DFT results

r2SCAN+rVV10 run on CsYVS4 (space group P21/m) finished: ΔH_f = -1.66 eV atom⁻¹
r2SCAN+rVV10 run on C21H15BiO6 (space group R3) finished: ΔH_f = -0.30 eV atom⁻¹
DFT (r2SCAN) run on BaAuIn2 (space group Cmcm) finished: ΔH_f = -0.63 eV atom⁻¹
r2SCAN+rVV10 run on La5InSe4 (space group I4/m) finished: ΔH_f = -1.93 eV atom⁻¹
DFT (r2SCAN) run on Ca2AlGeAs (space group P21/m) finished: ΔH_f = -0.90 eV atom⁻¹
DFT (r2SCAN) run on Co3NiAl4 (space group P4/mmm) finished: ΔH_f = -0.57 eV atom⁻¹
DFT (r2SCAN) run on Pt3AuO6 (space group Cmmm) finished: ΔH_f = -0.46 eV atom⁻¹
r2SCAN+U+rVV10 run on CsLiMnI4 (space group P21/m) finished: ΔH_f = -1.24 eV atom⁻¹
DFT (r2SCAN) run on Ca3Ag2F8 (space group P2/m) finished: ΔH_f = -3.19 eV atom⁻¹
DFT (r2SCAN) run on ErRuGa3 (space group Pm-3m) finished: ΔH_f = -0.64 eV atom⁻¹
r2SCAN+rVV10 run on Na2TlInCl6 (space group R3) finished: ΔH_f = -1.67 eV atom⁻¹
DFT (r2SCAN) run on Sr5Al2Si2N8 (space group Pbcn) finished: ΔH_f = -1.30 eV atom⁻¹
DFT (r2SCAN) run on Na2SnS2F2 (space group C2/m) finished: ΔH_f = -1.87 eV atom⁻¹
DFT (r2SCAN) run on YMgZr2Ir4 (space group R-3m) finished: ΔH_f = -0.81 eV atom⁻¹
DFT (r2SCAN) run on Pd3AgZn4 (space group Pmmm) finished: ΔH_f = -0.44 eV atom⁻¹
r2SCAN+rVV10 run on C5H10N7NaO2 (space group P-1) finished: ΔH_f = -0.31 eV atom⁻¹
r2SCAN+U run on Rb3Tl3CoF8 (space group R-3m) finished: ΔH_f = -2.36 eV atom⁻¹
r2SCAN+U run on K2CuF4 (space group Cmce) finished: ΔH_f = -2.58 eV atom⁻¹
DFT (r2SCAN) run on CsCl-type VFe finished: ΔH_f = -0.06 eV atom⁻¹
DFT (r2SCAN) run on Ca2MgO3 (space group Immm) finished: ΔH_f = -3.04 eV atom⁻¹
DFT (r2SCAN) run on Sc3HfAl4 (space group Pmma) finished: ΔH_f = -0.43 eV atom⁻¹
DFT (r2SCAN) run on K2HAsO4·6H2O (space group Cc) finished: ΔH_f = -1.26 eV atom⁻¹
r2SCAN+rVV10 run on K4Na2SbAs (space group P-6m2) finished: ΔH_f = -0.54 eV atom⁻¹
r2SCAN+rVV10 run on SrNpAs2 (space group R-3m) finished: ΔH_f = -1.34 eV atom⁻¹
r2SCAN+rVV10 run on SrBiAs (space group Cmcm) finished: ΔH_f = -0.82 eV atom⁻¹
DFT (r2SCAN) run on AgScW2O8 (space group C2/c) finished: ΔH_f = -2.41 eV atom⁻¹
DFT (r2SCAN) run on CaRhIO6 (space group P-31c) finished: ΔH_f = -1.29 eV atom⁻¹
DFT (r2SCAN) run on Fe2Pt3Cu (space group P4/mmm) finished: ΔH_f = -0.30 eV atom⁻¹
r2SCAN+rVV10 run on Zn(HF)2(AsF6)2 (space group P-1) finished: ΔH_f = -2.22 eV atom⁻¹
DFT (r2SCAN) run on SrY2Ag (space group P4mm) finished: ΔH_f = -0.08 eV atom⁻¹
r2SCAN+U+rVV10 run on CrRe2O8 (space group C2/m) finished: ΔH_f = -1.83 eV atom⁻¹
DFT (r2SCAN) run on SrCa3Zn8 (space group P3m1) finished: ΔH_f = -0.26 eV atom⁻¹